DFT results

We ran LAK on r²SCAN geometries on Be-doped InP (F-43m, 3.1×10²⁰ cm⁻³, 1.56% of In sites substituted) (neutral dopant repeated periodically, cell clamped at the dopant-free r2SCAN+rVV10 lattice, SO coupling ignored) (remark: not checked against measurements) and found that its band velocity at EF normalised to the undoped value after correction for band folding by the dopant array is 0.98, its spectral weight of the unfolded band at the Fermi surface is 98 %, its fraction of the band's weight on beryllium at the Fermi surface is 0.3 % and its replaced-atom character of the undoped band at the Fermi surface is 0.4 %.
When adsorbed CH3C(CH3)OH on Ni(111) is calculated with optB88-vdW//rev-vdW-DF2 (remark: the same calculation in rev-vdW-DF2 missed its lab check), the formation energy w.r.t. CH4(g) + H2O(g) + H2(g) is 2.00 eV.
When Y3Rh3Ga8 (Immm) (r2SCAN-relaxed structure, a < b < c) is calculated with PBEsol + Boltzmann transport with a constant mean free path (remark: the same calculation in r2SCAN missed its lab check; the mean Hall coefficient's sign depends on the scattering that is assumed), the ordinary RH at 295 K (H ∥ a, low-field limit, negative if electron-like) is -3.96 ×10⁻¹⁰ m³/C, the ordinary RH at 295 K (H ∥ b, low-field limit, negative if electron-like) is 3.10 ×10⁻¹⁰ m³/C, the 295 K low-field ordinary Hall coefficient (B along c, electrons negative, holes positive) is 3.10 ×10⁻¹⁰ m³/C and the 295 K ordinary Hall coeff. (low field, avg. over directions, − for electrons, + for holes) is 0.749 ×10⁻¹⁰ m³/C.
When Hf on In's site next to interstitial O in InGaZnO4 (P2/m) (Ga and Zn ordered in rows, charge +2, spin 1/2, on the In site with 6 O at a mean 2.19 Å, about Cs symmetry, nucleus: In with 6 O at 2.16 to 2.24 Å, 4.76 Å from the atom with the most spin) is calculated with HSE (remark: the isotropic part lacks core polarization), the isotropic part of the ¹¹⁵In hyperfine interaction is -7.39 MHz and the axial component of the ¹¹⁵In hyperfine tensor, (A∥ − a_iso)/2 is 0.17 MHz.